## (110) tetragonal HfTe4 surface (space group P4/mcc), 13.8 Å film
WC results
D(E) averaged from about 0.2 eV below to about 0.2 eV above EF: 0.253 states/eV per atom

## hexagonal MoN3Ta2 (space group P-6m2)
PBEsol results
D(E) averaged from about 0.2 eV below to about 0.2 eV above EF: 0.390 states/eV per atom
shear modulus (VRH average): 206.9 GPa
E_VRH: 521.7 GPa
stiffness matrix element C11: 643.9 GPa
stiffness matrix element C12: 183.8 GPa
stiffness matrix element C13: 219.1 GPa

## orthorhombic Ag3Au (space group Cmcm)
BLYP results
D(E) averaged from about 0.2 eV below to about 0.2 eV above EF: 0.283 states/eV per atom

## (11-20) rhombohedral AlNZr2 surface (space group R-3m), 8.0 Å film
optB88-vdW results
D(E) averaged from about 0.2 eV below to about 0.2 eV above EF: 0.559 states/eV per atom

## (100) tetragonal MgNiSi surface (space group P4/nmm), 9.6 Å film
MVS results
D(E) averaged from about 0.2 eV below to about 0.2 eV above EF: 0.566 states/eV per atom

## Sc3NiZn2 (space group Cmmm), (010) surface, 13.7 Å film
PBEsol results
remark: doubtful
D(E) averaged from about 0.2 eV below to about 0.2 eV above EF: 0.790 states/eV per atom

## (100) tetragonal AuSb4Sn5 surface (space group I4/mmm), 8.5 Å film
HSE06 results
remark: doubtful
D(E) averaged from about 0.2 eV below to about 0.2 eV above EF: 0.337 states/eV per atom

## hexagonal Al2CGa (space group P6_3/mmc)
PBEsol results
D(E) averaged from about 0.2 eV below to about 0.2 eV above EF: 0.213 states/eV per atom

## monoclinic Se4VZr (space group P2/m), 2D sheet, 1 layer
rVV10+SOC results
D(E) averaged from about 0.2 eV below to about 0.2 eV above EF: 0.510 states/eV per atom
maximum local spin moment: 1.239 Bohr magnetons
maximum absolute local orbital moment: 0.032 Bohr magnetons

## HfTiAg2 (space group P4mm)
mTASK results
D(E) averaged from about 0.2 eV below to about 0.2 eV above EF: 0.490 states/eV per atom
average Fermi velocity: 4.489 10⁵ m/s

## BCo6Hf2, (111)-oriented film, about 9 Å thick (on the ordered crystal's own axes), with Ni for the outermost Co
HSE06 results
D(E) averaged from about 0.2 eV below to about 0.2 eV above EF: 0.160 states/eV per atom
spin polarization P close to the Fermi level: 34.32 %
maximum local spin moment: 1.322 Bohr magnetons

## (001) orthorhombic Mo5NbW6 surface (space group Immm), 13.4 Å film
PBEsol results
remark: doubtful
D(E) averaged from about 0.2 eV below to about 0.2 eV above EF: 0.657 states/eV per atom

## (11-20) rhombohedral Ba2Pt surface (space group R-3m), 13.5 Å film
PBEsol results
D(E) averaged from about 0.2 eV below to about 0.2 eV above EF: 0.622 states/eV per atom

## (110) tetragonal AgCoCu4 surface (space group P4mm), 5.5 Å film
r²SCAN+rVV10 results
D(E) averaged from about 0.2 eV below to about 0.2 eV above EF: 0.385 states/eV per atom
maximum local spin moment: 1.997 Bohr magnetons

## (100) tetragonal NbSbTi surface (space group I4mm), 8.8 Å film
vdW-DF3-opt2 results
D(E) averaged from about 0.2 eV below to about 0.2 eV above EF: 0.984 states/eV per atom

## (100) tetragonal C2NiSc surface (space group P4/nmm), 10.0 Å film
r2SCAN results
D(E) averaged from about 0.2 eV below to about 0.2 eV above EF: 0.454 states/eV per atom